Formula, Space group, Case, Theory, Remark, E_vac − E_CBM [eV]
(112̄0) rhombohedral LiVSe₂ surface, R3m, d_slab = 10.1 Å, DFT-LDA, -, 4.53
monoclinic ZrPt₄S₅Se₅, Cm, "sheet, 1L nanosheet", r2SCAN+D3(BJ), doubtful, 4.85
Sc2CSe, R3m, "(11-20) surface, 5.6 Å film", optB86b-vdW, -, 3.16
(112̄0) trigonal SrMg₂P₂ surface, P3̄m1, d_slab = 12.8 Å, HSE, -, 2.36
(100) tetragonal Y₂MnAsO₈ surface, I4̄m2, d_slab = 10.6 Å, r²SCAN, -, 5.16
rhombohedral Hf₃TiS₈, R3̄m, "sheet, 1L nanosheet", r2SCAN+SOC, -, 5.51
Li2MgZnN2, R3m, "(11-20) surface, 5.2 Å film", GGA-PBEsol, -, 3.02
monoclinic Bi₂STeI₂, Pm, "sheet, 2-layer-thick film", r2SCAN+D3(BJ), doubtful, 4.99
SnZnSSe, -, "In substituting for Zn in a sheet, 1 in 9", HSE12s, "doubtful: the k-mesh, or the interpolation on it, may be too coarse", 4.15
(100) monoclinic Sc₂InGa₂N₅ surface, C2/m, d_slab = 10.4 Å, HSE, -, 4.00
(100) orthorhombic GaAlBAs₃ surface, Imm2, d_slab = 3.8 Å, DFT-LDA, -, 4.01
tetragonal aluminum phosphide (AlP), P4₂/mnm, "(001) face, d_slab = 7.8 Å", WC, -, 3.76
(010) monoclinic Cs₂BaCd₂O₄ surface, C2/m, d_slab = 7.9 Å, DFT-LDA, -, 1.89
(100) orthorhombic YCoSn surface, Pnma, d_slab = 3.6 Å, HISS+SOC, doubtful: this k-mesh is coarse for a metal, 3.21
KIrF6, -, "(11-20) film, about 8 Å thick (on the ordered crystal's own axes), with Br for the outermost F", HSE, "doubtful: the cells may be in different spin or electronic states, so their differences needn't come from the stated change", 5.72
(001) tetragonal Tl₂ZnF₄ surface, I4/mmm, d_slab = 20.7 Å, HSE, -, 1.76
(010) monoclinic Mg₆S₅Se surface, C2/m, d_slab = 11.1 Å, SCAN+rVV10, -, 3.06
(100) tetragonal InAlSb₂ surface, P4̄m2, d_slab = 20.2 Å, SOGGA, -, 3.98
(110) orthorhombic lanthanum tantalate surface, -, d_slab = 3.8 Å, GAM, -, 2.35
Pb5S4Te, Immm, "(010) surface, 12.1 Å film", GGA-PBEsol, -, 3.47
monoclinic BiIn₃Sb₂Te₉, Cm, "sheet, 1L nanosheet", r2SCAN+D3(BJ), doubtful, 4.83
rhombohedral strontium hexafluorogermanate (SrGeF₆), R3̄m, "(112̄0) face, d_slab = 7.1 Å", DFT-LDA, -, 3.84
(100) tetragonal LiFeCl₄ surface, I4̄, d_slab = 11.1 Å, HSE, -, 5.71
Zr2Se3Te, -, sheet, rMGGAC, -, 5.03
(010) monoclinic Ag₂CdSiS₃Te surface, Cm, d_slab = 7.9 Å, GGA-PBEsol, -, 4.15
InGa3Se4, -, "neutral Se vacancy (site 2 of 4) in a sheet, 32-atom cell", HISS, doubtful, 4.57
In2GeSTe2, I4mm, "(100) surface, 8.4 Å film", HSE, doubtful: this k-mesh is coarse for a metal, 4.25
(112̄0) rhombohedral MgCd₄S₅ surface, R3m, d_slab = 4.1 Å, GGA-PBEsol, -, 3.80
(100) orthorhombic MgZnSe₂ surface, Pmn2₁, d_slab = 6.1 Å, HLE17, -, 4.05
(100) orthorhombic Cs₂TlSb surface, Imm2, d_slab = 9.2 Å, GGA-PBEsol, -, 1.23
PbI2, P3m1, "sheet, 2 layers", rVV10, -, 4.09
(100) orthorhombic Pb₄Se₃Te surface, Imm2, d_slab = 9.3 Å, DFT-LDA, -, 4.21